Calculated properties

We ran r2SCAN+rVV10 on a loss peak (mostly the O-H stretch of OH bonded to In) in the infrared difference spectrum (after less before, reacting groups only, field normal to the surface, 20 cm-1 line width) of the step In-O-H* + HfCl4 → In-O-HfCl3* + HCl (earlier: InMe3 binds at O-H and loses Me as CH4, then H2O replaces the grafted group's Me with OH, releasing CH4 (twice)) on (101) surface of α-cristobalite SiO2 with 4.9 Q³ silanols/nm² (1.6 nm² per periodic cell) (remark: not checked against measurements; the product may have lower forms) and found that its integrated IR intensity of a single line as high as the loss peak, per cell is 11 km/mol.